Calculated properties

crystal; space group; case; functional; remark; result
ordered TaWSe3.5Te0.5; Cm; -; MACE-MPA-0 (machine-learned potential); doubtful: it includes the strain energy of another functional's geometry; formation energy -0.6 eV/atom
ZnSiP2; R3m; -; GGA-PBEsol; -; volume 19 Å³/atom
MgZnO2; Cm; (010) surface, 6.5 Å film; DFT-LDA; -; electron affinity 3.9 eV
ordered W0.5Mo0.5S2; Pmma; 2D sheet, 1L; HSE06@PBE; -; ionization energy 6.0 eV
CdMnTe2; P3m1; (11-20) face, 9.0 Å thick; GGA-PBEsol; not the ground state; "mean distance to the nearest neighbour 2.689 Å; distance between the film's outermost nuclei 7.303 Å; shortest distance between two atoms 2.641 Å"
BiSbSe3; R3m; 2D sheet, 2-layer; r2SCAN+rVV10; doubtful; electron affinity 4.9 eV
chalcopyrite LiInTe2; -; (110) face, 4.6 Å thick; GGA-PBE; -; ionization energy 5.6 eV
TaTiRu2; P4/mmm; (110) face, 6.6 Å thick; r2SCAN meta-GGA; -; density of states within about 0.2 eV of the Fermi level 0.735 states/eV per atom